crystal, space group, theory, result
RbAgC2, "P4/mmm, No. 123", HSE06 hybrid DFT, calculated minimum direct band gap 3.76 eV; calculated band gap with SOC 3.52 eV
Hf2Rh5Sn, "Pbam, No. 55", r2SCAN meta-GGA, average QTAIM atomic volume of Hf 12.1 Å^3; average QTAIM atomic volume of Rh 17.3 Å^3; average QTAIM atomic volume of Sn 15.9 Å^3
CsMg3ZnP3, "Pmm2, No. 25", r2SCAN meta-GGA, mean atomic volume 24 A^3/atom
Ca13Sc6F43, R3, r2SCAN meta-GGA, ΔEf -4.2 eV atom⁻¹
Cs2NaAcI6, "Fm-3m, No. 225", r²SCAN+rVV10, electron occupation of the 5p subshell per cesium atom 6.0; occupied Cs 5p band center relative to the valence band maximum -7.58 eV; electron occupation of the 6d subshell per actinium atom 1.9; electron occupation of the 5f subshell per actinium atom 0.5; occupied Ac 5f band center relative to the valence band maximum -1.46 eV; electron occupation of the 5p subshell per iodine atom 5.5
antimonous sulfate, "R-3, No. 148", r²SCAN shifted to the HSE06 gap, refractive index in the long-wavelength limit 1.71; high-frequency dielectric constant 2.93; optical constant n at 589 nm 1.74; long-wavelength Δn 0.071; birefringence Δn at 589 nm 0.078; Abbe's number 37
HfPdAu, "Cmmm, No. 65", r2SCAN meta-GGA, (ρλ)_max (worst transport axis) 25.3 ×10⁻¹⁶ Ω m²
Mn13Ge2, P-1, r2SCAN meta-GGA, stiffness coefficient c24 -3.3 GPa; stiffness coefficient c25 -8.3 GPa; stiffness coefficient c26 9.8 GPa; stiffness coefficient c34 19.5 GPa; stiffness coefficient c35 26.8 GPa; stiffness coefficient c36 -6.9 GPa
La2Ag6Zn, P-3m1, r2SCAN meta-GGA, electron occupation of the 5d subshell per lanthanum atom 2.4; DOS-weighted average of E − EF over occupied La 5d states -2.13 eV; electron occupation of the 4f subshell per lanthanum atom 0.1; DOS-weighted average of E − EF over occupied La 4f states -2.07 eV; electron occupation of the 4d subshell per silver atom 9.8; DOS-weighted average of E − EF over occupied Ag 4d states -5.02 eV
Ta3Ru2, "P4/mmm, No. 123", r2SCAN meta-GGA, bulk modulus B0 251 GPa
CuZnSb2, "P-3m1, No. 164", r2SCAN meta-GGA, total DOS at the Fermi energy calculated with SOC 0.45 per eV per atom
C28H20CuN6O8S2, "P-1, No. 2", r²SCAN+rVV10, average QTAIM atomic volume of Cu 10.6 Å^3; average QTAIM atomic volume of C 10.0 Å^3; average QTAIM atomic volume of O 16.6 Å^3; average QTAIM atomic volume of N 12.1 Å^3; average QTAIM atomic volume of H 5.7 Å^3; average QTAIM atomic volume of S 26.9 Å^3